DFT results

## Lu2Pt5Si2 [P4/mmm]
DFT (PBEsol) results
electronic DOS in a window of about ±0.2 eV centered on the Fermi energy: 0.330 states/eV per atom
G_Hill: 69.45 GPa
Hill-averaged Young's modulus: 185.3 GPa
elastic constant C11: 252.9 GPa
elastic constant C12: 129.1 GPa
elastic constant C13: 157.0 GPa

## β-uranium disilicide [P6/mmm], (10-10) in-plane biaxial strain of +3%, no out-of-plane cell relaxation
MS-B86bl results
electronic DOS in a window of about ±0.2 eV centered on the Fermi energy: 1.655 states/eV per atom
average Fermi velocity: 1.774 10⁵ m/s
near-E_F spin polarization: 53.01 %
largest atomic spin magnetic moment: 1.771 Bohr magnetons
strain-induced change in total energy: 24.37 meV per atom
mean in-plane stress σ_∥ (positive = tensile): 6.981 GPa

## TiMo2Se6 [P3m1], +5.4% shear strain between [1-100] and [11-20]
DFT-LDA results
remark: doubtful: the average over energy may be far from the value at the Fermi level itself, and can even change the other way
electronic DOS in a window of about ±0.2 eV centered on the Fermi energy: 0.200 states/eV per atom

## Ba2ZnSO6 [R-3m]
PET-MAD-S 1.6 (machine-learned potential) results
bulk modulus B: 124 GPa